O4TaTi (I41md), gap: HSE06, wavelength: 589, thickness: 500 by r2SCAN+U with independent particles and HSE06's gap -> absorption coefficient at 589 nm 0.03 per μm, maximum theoretical power conversion efficiency (PCE) of a solar absorber layer 500 nm thick 12.5 %, high-frequency dielectric constant ε_∞ in the independent-particle approximation 5.03